CCSD(T)//ωB97X-D3(BJ) gives gaseous SiHFCl2 (name: dichlorofluorosilane) (remark: not checked against measurements) an anion vertical detachment energy of 2.56 eV.